Calculated properties

bismuth iron scandium oxide (BiFeSc2O6) [R3]
functional: r2SCAN+U
Bi 6s PDOS per atom integrated over occupied states: 1.8
bismuth 6s band centre (filled states only, valence band top at zero): -8.35 eV
Bi 6p PDOS per atom integrated over occupied states: 1.3
bismuth 6p band centre (filled states only, valence band top at zero): -4.18 eV
Fe 3d PDOS per atom integrated over occupied states: 5.6
iron 3d band centre (filled states only, valence band top at zero): -6.21 eV

cesium selenide (Cs2Se2) [Pbam]
functional: r2SCAN+rVV10
energy above the hull (EAH): 0.0 meV atom⁻¹
cohesive energy (E_coh): 2.92 eV atom⁻¹
density: 4.75 g/cm^3